Computed values

rocksalt GeTh by PBEsol, quasi-harmonic to first order -> mean linear thermal expansion from 300 to 1000 K by PBEsol 7.2 10⁻⁶/K, mean linear thermal expansion at 300 K by PBEsol 7.0 10⁻⁶/K, mean Grüneisen parameter at 300 K by PBEsol 1.31, thermal pressure coefficient at 300 K by PBEsol 1.94 MPa/K